Simulation summary

Crystal	System	Theory	Remark	Result
monolayer NbOBr2 in the NbOI2 structure	at -2% strain along the metal-oxygen chain axis with the other axis held, relaxed from a polar start	r2SCAN+rVV10	not checked against measurements; it has no polar well	Nb-O distance (Nb with 6 neighbors) 1.90 Å; shortest Nb-Br distance (Nb with 6 neighbors) 2.59 Å; longest Nb-Br distance (Nb with 6 neighbors) 2.69 Å
gaseous Nb(OEt)4	name: tetraethoxoniobium	ωB97X-D3(BJ)	-	Nb-O distance (center to ligand) 1.907 Å; smallest O-Nb-O angle 98 degrees; largest O-Nb-O angle 133 degrees
gaseous Nb(OMe)	name: methoxoniobium	ωB97X-D3(BJ)	-	Nb-O distance 1.895 Å
gaseous NbO(NEt2)3	-	PBE0-D3(BJ)	-	Nb-O distance (centre to ligand) 1.705 Å; shortest Nb-N distance (centre to ligand) 1.988 Å; longest Nb-N distance (centre to ligand) 2.001 Å; intrinsic atomic orbital charge on the central Nb 1.48 e; Bader charge on the central Nb 2.49 e
the fourth transition state in the aqueous cleavage of the Nb-O bond of NbO(OH)2-ONbO(OH)2 (a cluster model of Nb2O5) by H3PO4	3 further explicit waters, etchant at 1 mol/L, a path on which the metal first binds the new group; at this point: Nb-O breaks	B3LYP-D4/C-PCM	-	Nb-O distance (bond to the leaving group) 2.924 Å; magnitude of the imaginary frequency 131 cm-1
gaseous Nb(OH)⁻	quartet, anion of: hydroxoniobium	ωB97X-D3(BJ)	-	Nb-O distance 1.954 Å
Int2 (NbO(OH)2-ONbO(OH)2 + HCl, Nb–O cleavage, Nb2O5 cluster model, aq.)	3 further explicit waters, etchant at 1 mol/L, its parts already together, a path on which the metal first binds the new group; at this point: with the bond whole and a new group other than water on the metal	B3LYP-D4/C-PCM	-	Nb-O distance (bond to the leaving group) 2.074 Å; Nb-Cl distance (new bond) 2.453 Å; angle between the new bond and the bond to the leaving group 162 degrees
gas-phase protolysis Nb((CH3)3CN)(N(CH3)2)3 + HCOOH → Nb((CH3)3CN)(N(CH3)2)2(HCOO) + HN(CH3)2	-	ωB97X-D3(BJ)	-	Nb-O distance (new bond in the first product) 2.16 Å; Nb-O Mayer bond order (new bond in the first product) 0.81; Hirshfeld charge on the Nb in the first product 0.80 e; H-N distance (new bond in the second product) 1.01 Å; H-N Mayer bond order (new bond in the second product) 0.98
gaseous NbO(NH2)2	name: diamidooxoniobium	ωB97X-D3(BJ)	-	Nb-O distance 1.696 Å; Nb-N distance (center to ligand) 1.991 Å; N-Nb-N angle 128 degrees; N-Nb-O angle 116 degrees
gaseous NbO(NH2)3⁻	doublet, anion of: triamidooxoniobium	ωB97X-D3(BJ)	-	Nb-O distance 1.746 Å; shortest Nb-N distance (center to ligand) 2.063 Å; longest Nb-N distance (center to ligand) 2.080 Å; smallest N-Nb-N angle 86 degrees; largest N-Nb-N angle 114 degrees; smallest N-Nb-O angle 112 degrees
intermediate 1 in the scission of the Nb-O bond of Nb2O5 (cluster model NbO(OH)2-ONbO(OH)2) by HCl in an aqueous medium	3 further explicit waters, etchant at 1 mol/L, its parts already together, a path on which the metal first binds the new group; at this point: with the bond whole and a new group other than water on the metal	B3LYP-D4/C-PCM	-	Nb-O distance (bond to the leaving group) 1.864 Å; Nb-Cl distance (new bond) 2.463 Å; angle between the new bond and the bond to the leaving group 96 degrees
transition state in the aqueous cleavage of the Nb-O bond of NbO(OH)2-ONbO(OH)2 (a cluster model of Nb2O5) by OH⁻	3 further explicit waters, etchant at 1 mol/L, hydrolysis; at this point: Nb-O breaks	B3LYP-D4/C-PCM	-	Nb-O distance (bond to the leaving group) 3.083 Å; magnitude of the imaginary frequency 67 cm-1
first transition state (TS1) along the pathway by which HF breaks the Nb–O bond of NbO(OH)2-ONbO(OH)2 (a cluster representing Nb2O5) in water	3 further explicit waters, etchant at 1 mol/L, a path on which the metal first binds the new group; at this point: Nb-F forms and 2 H transfers	B3LYP-D4/C-PCM	-	Nb-O distance (bond to the leaving group) 1.912 Å; magnitude of the imaginary frequency 96 cm-1; Nb-F distance (forming bond) 2.759 Å; angle between the forming bond and the bond to the leaving group 76 degrees